When the recoil ejection of N from the surface of bare TiN(111), ending in Ti (single recoil event of 9.892 eV, N knocked outward at 0° to the surface normal, starting 1.14 Å below the highest atom, 6 N-Ti bonds to the substrate, 0.93 nm² supercell at 0 K) is calculated with r²SCAN molecular dynamics, the instantaneous E_k of N in the surface-normal direction at 4.73 fs is 8.45 eV, the instantaneous E_k of N in the surface-normal direction at 10.02 fs is 6.82 eV, the instantaneous E_k of N in the surface-normal direction at 14.6 fs is 7.51 eV, the instantaneous E_k of N in the surface-normal direction at 19.8 fs is 7.87 eV, the instantaneous E_k of N in the surface-normal direction at 24.27 fs is 6.38 eV and the instantaneous E_k of N in the surface-normal direction at 30.63 fs is 3.85 eV.

We ran transition-state theory on RPBE with PBEsol's prefactor on one adsorbed cobalt atom at a step with a triangular microfacet (B type) on the (0001) surface of zirconium (remark: the same calculation in r2SCAN+rVV10 missed its lab check on barriers; the program warned about an electronic state; functionals disagree on its spin; the slab's magnetism may be an artefact) and found that its step-down hop rate per path at 25 °C is 1.1e-10 s⁻¹, its step-down hop rate per path at 100 °C is 3.4e-06 s⁻¹, its step-down hop rate per path at 250 °C is 0.48 s⁻¹ and its step-down hop rate per path at 400 °C is 340 s⁻¹.

We ran r²SCAN+rVV10 on monolayer AgLaP2Se6 with a CuInP2S6-type structure (uniform polarization reversal at fixed lattice, starting with the dipole pointing down, s is the path length over all atoms) (remark: not checked against measurements) and found that its mobile cation height relative to the layer center, up positive, at s = 0.25 Å is 0.57 Å, its mobile cation height relative to the layer center, up positive, at s = 0.51 Å is 0.42 Å, its mobile cation height relative to the layer center, up positive, at s = 0.76 Å is 0.28 Å, its mobile cation height relative to the layer center, up positive, at s = 0.99 Å is 0.14 Å and its mobile cation height relative to the layer center, up positive, at s = 1.26 Å is 0.00 Å.

We ran PBE0-D3(BJ) on r²SCAN+rVV10 geometries on the reaction Ge-Ge + H2S → Ge-SH + H-Ge of one molecule with one Ge-Ge bond in amorphous GeSe (mean over 3 typical bonds) (remark: the same calculation in r2SCAN+rVV10 missed its lab check on reaction energies; a learned potential made the glass; many such bonds gave no path; at some sites the attacked bond doesn't fully break; at some sites it includes a lasting rearrangement of the glass) and found that its reaction energy relative to the gas-phase molecule and the pristine glass (negative = exothermic) is 0.70 eV.

When the reaction Sc(Me-amd)(Cp)* → Sc(Me-amd)* + (Cp)* on Sc/Si-terminated ScSi(010) (axes c < a < b) (Me-amd: N,N'-dimethylacetamidinate) is calculated with rev-vdW-DF2 (remark: this method puts whole depositions too far uphill), the reaction energy with each species adsorbed separately is 1.22 eV.

When CHOH* dissociation to HCO* + H* at the (100) surface of iridium is calculated with optB88-vdW//rev-vdW-DF2 (remark: the same calculation in rev-vdW-DF2 missed its lab check), the forward activation barrier from the adsorbed reactant is 0.47 eV.

We ran LDA on r²SCAN+rVV10 geometries on an unsupported (001) nanosheet comprising 6 cationic layers of m-ZrO2 (P21/c) (2×1 cell, bare, doped with 1 N for O and 1 F for O per 54 Å² cell, dopants in the middle layers) (remark: not checked against measurements) and found that its E_sol(N), HF and NH3 consumed, H2O released is 1.714 eV per N and its absolute difference in vacuum-level step between the doped and undoped films is 0.11 eV.

We ran PBEsol on r²SCAN geometries on Pt migration by the vacancy mechanism in Ti3SiC2 [P63/mmc] (on Si's site, paired with a vacancy of Si) (remark: the same calculation in r2SCAN missed its lab check) and found that its Q at fixed vacancy concentration is 0.69 eV.

When a gain peak (mostly the antisymmetric C-H stretch of CH3 bonded to Si) in the infrared difference spectrum (after less before, reacting groups only, field normal to the surface, 20 cm-1 line width) of the step SiH3CH3(g) → SiH2CH3* + H* (at the two atoms of one dimer (bare Si and bare Si)) on clean Si0.5Ge0.5(001)-2×1 (2.5 nm² cell) is calculated with r²SCAN+rVV10 (remark: the product may have lower forms), the ν̃_harm is 3105 cm-1.

When initially bare In0.5Ga0.5As(110), after adsorbing 12.3 Cl per nm² (1.46 nm² cell) is calculated with r²SCAN+rVV10 (remark: a rebuilt layer, which a real surface needn't reach; the alloy is an ordered stand-in), the initial mean Bader charge on lifted surface In with 3 bonds to added Cl is 0.74 e and the Bader charge after modification (mean), lifted surface In bonded to 3 added Cl is 1.33 e.

When a C atom (bonded to H and 2 C; one of 4 alike) of intact adsorbed NiCp2 on Ru(0001) surface with a 1/4 ML p(2×2) oxygen adlayer in hcp hollow sites (coverage 0.99 × 10¹⁴ cm⁻²) is calculated with r²SCAN+rVV10 (remark: partly dissociated, with a bond stretched by over 18%), the C–H bond length is 1.08 Å, the minimum bond distance r_min(C–C) is 1.38 Å, the longest C–C bond length is 1.42 Å and the height above the topmost non-hydrogen atom of the adsorbate-free surface is 2.2 Å.

When the band of the bend of OH bonded to Al (mixed with the Al-O stretch of OH bonded to Al; 4 modes per cell) at the reacting site before the step O-H* + MoO2Cl2 → O-MoO2Cl* + HCl on (10-10) surface of AlN with one OH group bonded to each outermost aluminum and one hydrogen atom to each outermost nitrogen (supercell cross-section 0.9 nm²) is calculated with PBEsol, the mean harmonic wavenumber weighted by IR intensity is 827 cm-1.

We ran r2SCAN on Au on Ga's site in GaAl3P4 [P-43m] (an ordered alloy) (remark: this charge state isn't settled) and found that its Bader charge on Au for defect charge state q = +1 is -0.09 e and its Bader charge on Au for defect charge state q = 0 is -0.13 e.

We ran r²SCAN+rVV10 on a near-interfacial O_i defect in the a-HfO2/single-layer MoS2 heterostructure (0.1 Å into the monolayer MoS2 from interface 1, bonded to 1 S at charge 0, bonded to 1 H + 1 Hf at charge -2) (remark: one site in one model; shallow levels aren't counted; the defect moves or rebonds away from this site) and found that its stable defect charge at E_F = E_V of 1L-MoS2 is 0.00 e and its net charge of the most stable defect state when the Fermi level is aligned with the CBM of the MoS2 monolayer is -2 e.

When Sb substituting for Si at the coincidence interface of Si-terminated NiSi2(111) with Ti-terminated TiN(111) (one solute atom per 0.88 nm², matched at 7:12 surface cells, rotated by 10.9°, TiN strained by -2.8% and -2.8%) is calculated with r2SCAN (remark: not checked against measurements; an idealized interface, with no sites tried inside the TiN; the conductor would break within itself first), the solute energy on the TiN fracture surface minus that on a substitutional site in bulk NiSi2 is -3.37 eV.

We ran PBEsol on r²SCAN geometries on dissolved Hf in MoSi2 [I4/mmm] (rich limits set by the pure elements or spontaneous vacancies, ignoring other compounds) (remark: the same calculation in r2SCAN missed its lab check; may not be converged with the cell's size; this route is in doubt) and found that its Q (V_Mo mechanism, equilibrium, Mo-rich, from the most stable site) is 9.79 eV and its activation energy for Mo-vacancy-mediated diffusion at equilibrium under Si-rich conditions, referenced to the most stable site is 7.97 eV.

We ran r2SCAN on a Ga atom (neighbours O at 1.83, 1.86 and 1.89 Å; H at 1.62 Å; nearest metal Ga at 2.81 Å; 1.62 Å from the defect) at an O vacancy with one H 3.4 Å away (charge -1; as H on metal; the missing O was bonded to 2 In, 1 Ga and 1 Zn; the metals nearest to the vacant site are In at 1.5 Å, In at 1.8 Å, In at 2.6 Å, In at 2.8 Å and Ga at 3.4 Å) in amorphous indium gallium zinc oxide with an atomic ratio of In:Ga:Zn = 2:3:1 (remark: not checked against measurements; a learned potential made the glass; metals trap two of the electrons, and in HSE06 such forms are almost never as stable as charge +1; without the cell's charged background, about 0.2 eV higher per unit of positive charge; with the core hole its sign may differ) and found that its initial-state Ga 1s core-level shift (CLS) from the mean Ga binding energy in the defect-free film is 0.07 eV and its initial-state chemical shift of the Ga 1s XPS binding energy from the same atom's defect-free value is 0.24 eV.

When a surface F atom (bonded to 3 Hf; 3.6 Å below the adsorbate-free surface's top heavy atom; one of 2 alike) beside intact adsorbed AlMe3 on HfO2(-111) (monoclinic, fluorinated, F coverage 18.3 nm⁻²) (coverage 0.76 × 10¹⁴ cm⁻²) is calculated with r²SCAN ΔSCF on r²SCAN+rVV10 geometries (remark: its lab check passed, but had no case like this; the surface is metastable, as it has a lower form; partly dissociated, with a bond stretched by over 18%; at best metastable, as a reacted form is lower; a bond of the surface opens), the F 1s core-level binding energy (CLBE, from the surface's pre-adsorption vacuum level, aligned to one measured peak) is 692.80 eV.

We ran transition-state theory on r²SCAN+rVV10 on one Ar atom in amorphous-phase TiSi2O6 (at one cell's bottleneck, in a ring of 2 Ti, 4 Si and 6 O atoms, centred 2.19 Å from the nearest atom of the undisturbed glass, closest contact Ar to O 2.67 Å) (remark: not checked against measurements; a learned potential made the glass; bonds of the glass change; uncertain by an order of magnitude or more; a real film may be far more permeable) and found that its decimal logarithm of the permeability P (mol m⁻¹ s⁻¹ Pa⁻¹) of that simulation cell in the dilute-gas limit at 25 °C is -34.0, its decimal logarithm of the permeability P (mol m⁻¹ s⁻¹ Pa⁻¹) of that simulation cell in the dilute-gas limit at 200 °C is -26.7, its decimal logarithm of the permeability P (mol m⁻¹ s⁻¹ Pa⁻¹) of that simulation cell in the dilute-gas limit at 400 °C is -23.0 and its decimal logarithm of the permeability P (mol m⁻¹ s⁻¹ Pa⁻¹) of that simulation cell in the dilute-gas limit at 900 °C is -19.2.

We ran r2SCAN on NiGe [Pnma] (MnP structure with b < a < c, under uniaxial tensile stress in the [100] direction) and found that its transverse strain along [010] at 26.2% tensile strain is -17.3 % and its transverse strain along [010] at 27.5% tensile strain is -17.7 %.

When a hydroxyl's H at interstitial H (charge -1; with two electrons trapped on metals) in amorphous indium gallium zinc oxide with an atomic ratio of In:Ga:Zn = 1:3:6 is calculated with r2SCAN (remark: such values missed their lab check, which had only other elements; a learned potential made the glass; some sites may ionize in a larger cell; some sites include a lasting rearrangement of the glass; most sites are probably less stable than at charge +1), the site-averaged ²H NMR quadrupolar coupling magnitude C_Q (3 sites whose oxygen is bonded to 1 indium and 2 zinc neighbours) is 0.245 MHz, the ²H NQCC magnitude abs(C_Q), averaged over the 4 sites where its O is bonded to 2 Zn is 0.256 MHz and the ²H NQCC magnitude abs(C_Q), averaged over the 4 sites where its O is bonded to 3 Zn is 0.261 MHz.

When interstitial O at the Σ5 (310)[001] symmetric tilt grain boundary in fcc Cu (one oxygen atom for every 0.20 nm² of grain boundary, elongated normal to it at 0 K with transverse dimensions constrained, 40-site bicrystal of least width 3.6 Å, boundaries separated by 12 Å, strain based on the clean bicrystal's length, positive values tensile) is calculated with PBEsol (remark: not fully relaxed), the normal stress at 24% elongation is 8.8 GPa.

When a bilayer of ZrSSe (S-Zr-Se from the bottom) in AbC BaC stacking (stacking sequence read from the bottom up, capital letters denote anions) is calculated with r²SCAN+rVV10 (remark: not checked against measurements), the relative energy ΔE (reference: AbC AcB stacking) is -2.36 meV per unit cell, the potential step (top vacuum minus bottom vacuum) is -166.4 mV and the areal density of electrons transferred from the bottom to the top layer is 0.91 ×10¹² cm⁻².

When the reaction CoH(PF3)4* → CoH(PF3)3* + PF3* on Co/Si-terminated CoSi(100) precovered with 5.1 CH3 per nm² (1.56 nm² cell) is calculated with optB88-vdW//rev-vdW-DF2 (remark: the same calculation in rev-vdW-DF2 missed its lab check on clean surfaces' barriers; it may split as it lands; only an estimate, as no saddle converged), the forward activation barrier from the adsorbed reactant is 0.98 eV.

We ran r2SCAN on P-4m2 InAlP2 doped with 3.4×10^20 cm^-3 Se on P sites (1.56% substitution) (ordered alloy supercell, periodic charge-neutral doping, pristine r2SCAN lattice constants, SOC not included) (remark: not checked against measurements) and found that its Fermi level position above the conduction band edge of the undoped host in the rigid-band approximation (RBA) at the same electron count is 0.182 eV and its D(E_F) for rigid bands of the pure host at matched electron density is 3.5e+21 per eV per cm³.

We ran r²SCAN+rVV10 on the ligand transfer F* + SiCl4 → Cl* + SiFCl3, which hands Cl to a top Al atom (originally bonded to 5 F) on α-AlF3(11-20) slab (1.39 nm^2 surface supercell) (remark: this method missed its lab check on barriers) and found that its activation energy from the adsorbed state is 0.31 eV, its energy of the transition state relative to the isolated reactants is -0.48 eV and its barrier for the reverse step, starting from the adsorbed products is 0.39 eV.

When Ag on Si's site in 4H-SiC [P63mc] (4H polytype, charge 0, spin 3/2, on the hexagonal site of Si, about C3v symmetry, nucleus: Si with 4 C at 1.84 to 1.89 Å, 3.11 Å from the atom with the most spin, mean of 6 alike) is calculated with PBEsol on HSE06 geometries, the net unpaired spin inside the atomic Voronoi polyhedron is 0.019 electrons.

When a Hf atom (bonded to 7 O at 2.02 to 2.32 Å; bonded to the added O; 3.0 Å into the monoclinic HfO2(001) from the electrode's outer plane) at interstitial O (1.9 Å into the monoclinic HfO2(001) from the electrode's outer plane) in a stack of monoclinic HfO2(001) between Ti3AlC(001) electrodes is calculated with r²SCAN ΔSCF (remark: atoms' shifts narrowly missed their lab check; one small model of the interface; the stack's own moments are left out; without the defect, a final state screened by an electron from the metal, up to 1 eV under the poorly screened one; a final state screened by an electron from the metal, up to 1 eV under the poorly screened one; the frozen core made Hf's shifts 21% too large in test molecules), the Hf 4f chemical shift relative to the same atom in the absence of the defect is 0.18 eV.

We ran r²SCAN with HSE06 band edges on Pb_Al in Al7BN8 [Cm] (ordered alloy, Wyckoff position 4b coordinated by 4 N atoms at 1.90 Å on average, using elemental reservoirs) (remark: not checked against measurements) and found that its formation energy for E_F in the middle of the band gap is 6.32 eV and its stable charge state q at midgap E_F is 1 e.

When Cl-doped amorphous In-Ga-O (one Cl_O, In:Ga = 2:1) (O site originally coordinated by four In atoms at 2.08, 2.14, 2.15 and 2.40 Å) is calculated with DD-PBE0 (remark: a learned potential made the glass; not checked against measurements; one site in one model), the Fermi level, counted upwards from the conduction band minimum, at which the ion takes two electrons and parts into a neutral O vacancy and a distant ion (charge +1) is 0.17 eV.

We ran LAK on r²SCAN geometries on an O atom (bonded to 1 In and 2 Ga at 1.83 to 2.09 Å) in a-InGaO (In:Ga = 1:5) (no defects, quench #6) (remark: such values missed their lab check; a learned potential made the glass) and found that its ¹⁷O quadrupolar coupling constant C_Q is 4.86 MHz.

We ran RPBE//rev-vdW-DF2 on the reaction Al(CH3)3* → Al(CH3)2* + CH3* on Al-terminated θ-CuAl2(001) precovered with 3.8 (Cp) per nm² (cell cross-section 1.83 nm^2) (remark: the surface itself rearranges; an adsorbed state may be short-lived; the barrier may be far too high, as the path may not begin at the reactant's lowest pose; the layer rearranges into a higher form than its reference, and a lower one may exist; the search may have missed a lower arrangement of the layer) and found that its activation energy of the reverse reaction from the separately adsorbed products is 0.71 eV.